Calculated properties

When half-Heusler ScPdBi is calculated with DFT-HSE06, the computed least direct gap is 0.58 eV. When orthorhombic Lu₂ZnO₄ (Cmc2₁, no. 36) is calculated with DFT-r2SCAN, the computed least direct gap is 3.99 eV. We ran r²SCAN+rVV10 on monoclinic InSiPS₂ (P2₁/c, no. 14) and found that its computed least direct gap is 2.59 eV. When hexagonal AlNb₃O₆ (P-62m, no. 189) is calculated with DFT-r2SCAN, the computed least direct gap is 1.32 eV. When tetragonal TlPb₂BiO₄ (P4mm, no. 99) is calculated with DFT-HSE06, the computed least direct gap is 1.84 eV. When monoclinic Ni₂N₃O₃F₇ (Cm, no. 8) is calculated with DFT-HSE06, the computed least direct gap is 2.56 eV. When monoclinic VSCl (P2₁/m, no. 11) is calculated with DFT-HSE06, the computed least direct gap is 1.50 eV. We ran DFT-r2SCAN on monoclinic Sr₃LaScN₄ (P2₁/c, no. 14) and found that its computed least direct gap is 1.64 eV. We ran r²SCAN+U on Gd2Mn2O7 (Fd-3m) and found that its computed least direct gap is 1.50 eV. We ran DFT-r2SCAN on SrLaCuN2 (Pnma) and found that its computed least direct gap is 0.31 eV. We ran DFT-HSE06 on chalcopyrite-ordered In₀.₅Ga₀.₅As and found that its computed least direct gap is 0.86 eV. Experimentally, In0.5Ga0.5As (alloy, F-43m) has a band gap of 0.75 eV. We ran r²SCAN+rVV10 on ZrW2N4 (C2/m) and found that its computed least direct gap is 0.67 eV. When TlMg2OsO6 (C2) is calculated with DFT-HSE06, the computed least direct gap is 2.24 eV and the density is 7.54 g/cm³. We ran r²SCAN+rVV10 on orthorhombic NbVS₄ (Pbcm, no. 57) and found that its computed least direct gap is 0.41 eV. We ran r²SCAN+U+rVV10 on Mn(O2)(OH)2·2H2O (P21/c) and found that its computed least direct gap is 1.14 eV. We ran DFT-r2SCAN on orthorhombic Y₂ZnRuO₆ (P2₁2₁2₁, no. 19) and found that its computed least direct gap is 0.23 eV. When Li13Mn17O40 (P-1) is calculated with r²SCAN+U, the computed least direct gap is 0.95 eV. When Na2BeS2 (Ibam) is calculated with DFT-HSE06, the computed least direct gap is 4.77 eV, the density is 2.15 g/cm³ and the energy above competing phases is -24 meV/atom. We ran r²SCAN+U on triclinic Cu₃Mo₂O₉ (P-1, no. 2) and found that its computed least direct gap is 2.11 eV. When Na11BiSn4O16 (P2) is calculated with DFT-HSE06, the computed least direct gap is 2.13 eV and the computed band gap with spin-orbit coupling is 2.04 eV. We ran r²SCAN+U on triclinic MnTi₂GeO₆ (P-1, no. 2) and found that its computed least direct gap is 1.94 eV. When Fe2GeO5 (P2/m) is calculated with DFT-HSE06, the computed least direct gap is 2.92 eV, the density is 4.47 g/cm³ and the energy above competing phases is 88 meV/atom. When monoclinic CaAgTe₂ (C2/m, no. 12) is calculated with DFT-r2SCAN, the computed least direct gap is 0.52 eV. We ran r²SCAN+U on rhombohedral LaFeO₃ (R-3c, no. 167) and found that its computed least direct gap is 2.76 eV.